Simulation summary

## am-InGaZnO4, Ga atom (bonded to 4 O; 3.99 Å from the defect) at interstitial H (charge -1; as H on metal; nearest metals Ga at 1.8 Å, In at 2.0 Å, Zn at 2.3 Å, Ga at 2.9 Å and In at 3.2 Å)
DFT (r2SCAN) results
remark: such values missed their lab check; a learned potential made the glass; usually not the lowest form at this charge; includes a lasting rearrangement of the glass
quadrupole coupling C_Q of ⁷¹Ga: -13.7 MHz
field-gradient asymmetry η: 0.74